Calculated properties

lead(II) selenide, 2D slab, bilayer, parallel stacking, Pb over Se by HSE06 (remark: doubtful) → ionization potential (IP) 6.72 eV